Compound & Symmetry & Case & Functional & Remark & Result \\
\hline
Zr4Fe4Si7 & I4/mmm & (100) surface, ending in Si over 2 Zr and, on the other side, ending in Zr2Si6 over Si & r2SCAN & - & average surface energy 2.13 J/m2; isotropic part of the mean tensile surface stress 1.2 N/m \\
iron tantalum telluride (FeTaTe₂) & Cm & - & HSE06 & - & theoretical monolayer band gap 0.45 eV \\
C11H16Cl3N5Pd & P-1 & S on Cl's site, site 2i at 0.05 0.89 0.79 & r2SCAN+rVV10 with HSE06 band edges & - & (0/-) thermodynamic transition level above the valence band edge 2.22 eV; (0/-) thermodynamic transition level below the conduction band edge 1.64 eV \\
yttrium copper oxide (YCu₂O₄) & C2/c & (111) surface, Cu-terminated, with O beneath, from the bulk band edges & HSE06 & - & conduction band minimum below the vacuum level 4.1 eV \\
ordered Mg₀.₄Zn₀.₆Se₀.₂S₀.₈ & I4̄m2 & lithium replacing zinc, at (0, 0, 0.41), Wyckoff 4e, for the growth condition that minimizes the defect's E_f & r2SCAN with HSE06 band edges & - & formation energy in the +1 charge state with the Fermi level at the valence band maximum 1.21 eV; formation energy in the 0 charge state with the Fermi level at the valence band maximum 1.26 eV; formation energy in the -1 charge state with the Fermi level at the valence band maximum 1.85 eV \\
GeAsS & Pnna & chlorine replacing sulfur & r2SCAN+rVV10 with HSE06 band edges & further charges may be stable & emission FWHM at room temperature for hole capture in charge state -1 0.33 eV \\
chalcopyrite copper indium sulfide & - & sulfur self-interstitial & r2SCAN with HSE06 band edges & - & no. of unpaired electrons for defect charge +2 0.00; no. of unpaired electrons for defect charge +1 1; no. of unpaired electrons for defect charge 0 0.00 \\
silver copper tantalum sulfide (AgCu₂TaS₄) & P4̄2m & (001) surface, terminated by a half-occupied layer of Ag, with 2 S beneath & r2SCAN & - & γ_surf 0.4 J/m2 \\
zinc silicate phase III & - & - & r2SCAN & - & shortest Si–O bond length 1.63 Å; shortest Zn–O bond length 1.96 Å \\
BaAl₂Ge₂O₈ & C2/c & aluminum-on-germanium antisite defect, Wyckoff position 8f (0.14, 0.07, 0.89) & r2SCAN with HSE06 band edges & further charges may be stable & (0/-) thermodynamic transition level above the valence band edge 1.70 eV; (0/-) thermodynamic transition level below the conduction band edge 4.23 eV \\
calcium zirconium oxide (Ca₂ZrO₄) & Pbam & lanthanum replacing calcium & r2SCAN with HSE06 band edges & further charges may be stable & no. of unpaired electrons for defect charge +1 0.00; no. of unpaired electrons for defect charge 0 1 \\
SCBO (SrCu₂(BO₃)₂) & I4̄2m & (101) surface, O-terminated, with Cu beneath, from the bulk band edges & HSE06 & - & conduction band minimum below the vacuum level 2.5 eV \\
Ti₂MnCoRh₂Ga₂ & P4̄m2 & (101) surface, terminated by a half-occupied layer of MnCo, with 2 Ga beneath & r2SCAN & - & work function φ 3.9 eV \\
yttrium niobium sulfide (YNb₃S₆) & P6₃/mcm & (101̄0) surface, NbS₂-terminated, with YNbS₂ beneath & r2SCAN & - & γ_surf 1.3 J/m2 \\
CsBiF6 & R-3 & - & r2SCAN & - & shortest Bi–F bond length 2.01 Å; shortest Cs–F bond length 3.11 Å \\
cinnabar-type mercury selenide & - & cobalt replacing mercury & r2SCAN+rVV10 with HSE06 band edges & further charges may be stable & no. of unpaired electrons for defect charge 0 3; no. of unpaired electrons for defect charge -1 2 \\
strontium phosphide (Sr₃P₄) & Fdd2 & interstitial hydrogen & HSE06 & - & (+/-) thermodynamic transition level above the valence band edge 0.90 eV; (+/-) thermodynamic transition level below the conduction band edge 0.59 eV \\
Mg₂PtZn₃ intermetallic & R3̄m & (101̄1) surface, terminated by a half-occupied layer of Zn, with Mg beneath & r2SCAN & - & out-of-plane displacement of outer zinc atoms (positive away from the slab centre) -0.06 Å \\
barium calcium palladium oxide (Ba₂CaPd₃O₆) & Fmmm & fluorine replacing oxygen, 32p position with fractional coordinates 0.19, 0.12, 0.4 & r2SCAN with HSE06 band edges & further charges may be stable & no. of unpaired electrons for defect charge +1 0.00; no. of unpaired electrons for defect charge 0 1; no. of unpaired electrons for defect charge -1 0.00 \\
cubic ruthenium diselenide & - & (111) surface, terminated by 3 Se, with Se beneath & r2SCAN & - & γ_surf 1.5 J/m2 \\
benitoite-type KMgP₃O₉ & - & missing potassium atom, in the growth regime where the defect forms most readily & r2SCAN with HSE06 band edges & further charges may be stable & midgap formation energy -0.51 eV \\
strontium tantalum oxide (Sr₄Ta₂O₉) & P6₃/m & oxygen self-interstitial, in the growth regime where the defect forms most readily & r2SCAN with HSE06 band edges & further charges may be stable & formation energy in the 0 charge state with the Fermi level at the valence band maximum 1.42 eV; formation energy in the -1 charge state with the Fermi level at the valence band maximum 3.86 eV; formation energy in the -2 charge state with the Fermi level at the valence band maximum 6.45 eV \\
NdZn₂ intermetallic & Imma & (101) surface, Nd-terminated, with Nd beneath and, on the other side, terminated by 2 Zn, with 2 Zn beneath & r2SCAN & - & average surface energy 1.26 J/m2; isotropic part of the mean tensile surface stress 0.2 N/m \\
SrGaGe & P63/mmc & (10-10) surface, ending in 0.5 Sr (out of 2 Sr) over Ga (out of GaGe), Ge (out of GaGe), 1.5 Sr (out of 2 Sr) and GaGe & r2SCAN & - & γ_surf 0.9 J/m2 \\
palladium thiophosphate (Pd₃P₂S₈) & P3̄m1 & (0001) surface, S-terminated, with P beneath & r2SCAN+rVV10 & - & cleavage energy 24.8 meV/Å^2; directionally averaged tensile surface stress 0.1 N/m \\
bismuth disulfide (BiS₂) & C2/m & missing sulfur atom, lattice site 4i, frac. coords [0.42, 0, 0.47] & r2SCAN+rVV10 with HSE06 band edges & - & ZPL (h⁺ capture at q = -2) 1.02 eV; reorganisation energy λ for hole capture by a centre of charge -2 0.51 eV; average phonon energy for hole capture in charge state -2 13 meV; lower-bound Huang-Rhys factor for capture of a hole by the defect with charge -2 38.5; crossing-point barrier for nonradiative multiphonon hole capture by the center in charge state -2 0.13 eV; Eem (radiative h⁺ capture, initial charge -2) 0.51 eV \\
CrVO4-type iron phosphate & - & (111) surface, terminated by a half-occupied layer of Fe, with O beneath & r2SCAN+U & - & E − E_VBM of occupied surface states 1.09 eV; directionally averaged tensile surface stress -0.9 N/m \\
iron aluminum silicide (Fe₃Al₉Si) & P6₃/mmc & (101̄1) surface, Al-terminated, with 2 Al beneath & r2SCAN & - & work function φ 4.4 eV \\
zinc-blende indium phosphide & - & chlorine interstitial migration, -1 charge state & HSE06 & - & migration barrier in all three dimensions 0.91 eV \\
Ag₃Cu₃P₂S₈ & P1 & - & r2SCAN with HSE06 band edges & only lower bounds & p-type doping limit above the VBM -0.74 eV; n-type Fermi-level limit below the conduction band edge 1.37 eV \\
CuInGeSe₄ & I4̄ & neodymium replacing indium, in the growth regime where the defect forms most readily & r2SCAN+rVV10 with HSE06 band edges & - & midgap formation energy 1.81 eV \\
LaAsO₃ & P2₁/m & (001) surface, O-terminated, with As beneath, from the bulk band edges & r2SCAN & - & ionization energy 5.4 eV \\